DFT results

v2-sregTM predicts that GeRu5Ti4 [P4/mmm] (remark: doubtful) has a near-Fermi-level density of states (DOS, window half-width ≈ 0.2 eV) of 0.218 states/eV per atom.
r2SCAN predicts that the (001) facet of Al2Au6Cu [Fmmm] (d_slab = 12.4 Å) (remark: doubtful) has a near-Fermi-level density of states (DOS, window half-width ≈ 0.2 eV) of 0.312 states/eV per atom.